r2SCAN+rVV10 predicts that a bilayer of α-In2Se3 (fourfold side down) on α-In2Se3 (fourfold side up) midway between AcBbA BcCaB and AcBbA CaAbC stacking (at +4% biaxial strain, sites lettered from the bottom, anions in capitals) (remark: not checked against measurements) has an energy referenced to the AcBbA BcCaB stacking sequence of 27.34 meV per unit cell and a distance from the top atomic plane of the lower layer to the bottom atomic plane of the upper layer of 3.204 Å.